| Formula | Space group | Method | Result |
|---|---|---|---|
| TlYO2 | R-3m | r2SCAN+rVV10 | D_calc 8.11 g/cm³; E_compound − E_competing phases 92 meV/atom; cohesive energy per atom 5.71 eV atom⁻¹ |
| BaPa2O6 | C2/m | r²SCAN | D_calc 8.75 g/cm³; E_compound − E_competing phases -24 meV/atom; cohesive energy per atom 7.33 eV atom⁻¹ |
| Ni11Pt20Cu4Au4Zn3 | C2/m | r²SCAN | D_calc 16.42 g/cm³; E_compound − E_competing phases 17 meV/atom; cohesive energy per atom 4.91 eV atom⁻¹; D(E_F) 0.58 per eV per atom |
| Ce2IrAg | P21/m | r²SCAN | D_calc 9.53 g/cm³; E_compound − E_competing phases 20 meV/atom; cohesive energy per atom 5.00 eV atom⁻¹; D(E_F) 1.60 per eV per atom |
| CoVO4 | Cmcm | r2SCAN+U | D_calc 4.52 g/cm³; E_compound − E_competing phases 38 meV/atom |
| Cs2PtHfTe4 | P2/m | r²SCAN | D_calc 6.37 g/cm³; E_compound − E_competing phases 178 meV/atom; cohesive energy per atom 3.69 eV atom⁻¹ |
| CaPdO3 | P21/m | r²SCAN | D_calc 5.72 g/cm³; E_compound − E_competing phases -11 meV/atom; cohesive energy per atom 4.62 eV atom⁻¹ |
| Nd2HfN3 | P-3m1 | r²SCAN | D_calc 9.47 g/cm³; E_compound − E_competing phases 28 meV/atom; D(E_F) 0.18 per eV per atom |
| In5RhTe3O18 | C2 | r2SCAN+rVV10 | D_calc 6.90 g/cm³; E_compound − E_competing phases -4 meV/atom; cohesive energy per atom 4.44 eV atom⁻¹ |
| IrPtZn2 | Fm-3m | r²SCAN | D_calc 15.65 g/cm³; cohesive energy per atom 4.35 eV atom⁻¹; D(E_F) 0.257 per eV per atom |
| VMo7PdAu3 | C2/m | r²SCAN | D_calc 12.44 g/cm³; E_compound − E_competing phases 99 meV/atom; cohesive energy per atom 4.84 eV atom⁻¹; D(E_F) 0.55 per eV per atom |
| In2SnBi | P4mm | r2SCAN+rVV10 | D_calc 8.36 g/cm³; E_compound − E_competing phases 122 meV/atom; cohesive energy per atom 2.72 eV atom⁻¹; D(E_F) 0.51 per eV per atom |